Calculations on TaW3S3Se5 (P3m1) with HSE06+D3(BJ) yield a computed band gap of 0.0 eV.

Calculations on hafnium(III) nitride (HfN) (P-62m) (ε_biax = +3% in the (0001) plane) with HSE yield a computed band gap of 0.0 eV. In the lab, unstrained HfN (Fm-3m) shows a band gap of 0 eV (a metal, no gap).

With HSE, we obtain for Cu2CdGeSe2Te2 (Fmm2) (under uniaxial strain of -2.4% in the [100] direction) (remark: doubtful) a computed band gap of 0.6 eV.

Calculations on tetragonal barium metatitanate (under uniaxial strain of +2.4% in the [110] direction) with GW (G₀W₀@PBE) yield a computed band gap of 3.2 eV. Measurements on BaTiO3 (P4mm) find a band gap of 3.3 eV (n-type).

With HSE, we obtain for LaOs2Ge2 (I4/mmm) a computed band gap of 0.0 eV.

With HSE, we obtain for TaNb2W4Mo (R-3m) a computed band gap of 0.0 eV.

Calculations on SrCaO2 (R-3m) (ε_biax = -1% in the (0001) plane) with HSE yield a computed band gap of 4.9 eV.

With HSE, we obtain for BaAg2SiSe2Te2 (Fmm2) (under uniaxial strain of +3% in the [001] direction) a computed band gap of 1.4 eV.

Calculations on C22H17N (C2) (P = 1 GPa) with rVV10 yield a computed band gap of 2.6 eV.

Calculations on Bi4Se3 (C2/m) with rev-vdW-DF2 yield a computed band gap of 0.0 eV.

Calculations on Cr3MnSe8 (R-3m) (-4.5% (0001) biaxial strain, out-of-plane dimension fixed) with HSE yield a computed band gap of 0.0 eV.

With vdW-DF3-opt2, we obtain for K2NiF4-type Sr2HfO4 a computed band gap of 3.7 eV.

With WC, we obtain for Sn3PbTe4 (Pm-3m) a computed band gap of 0.0 eV.

With HSE, we obtain for CoNi2Al8 (P-1) a computed band gap of 0.0 eV.

With LDA, we obtain for Au6Pd2Sn3Sb (Pmm2) (cell parameters taken from Ni6Pd2Sn3Sb) a computed band gap of 0.0 eV.

With r²SCAN0, we obtain for C7H5P (Pc) a computed band gap of 4.6 eV.